Simulation summary

Mg3PtAu2 (P4/mmm)
functional: PET-MAD-S 1.6 (machine-learned potential)
bulk modulus: 86 GPa

Zr$_{3}$RhCo$_{2}$Ga$_{3}$, thin (10$\bar{1}$0)-oriented layer, about 12 Å thick (on the ordered crystal's own axes), with Ni for the outermost Co
functional: PBEsol
density of states within about 0.2 eV of the Fermi level: 0.792 states/eV per atom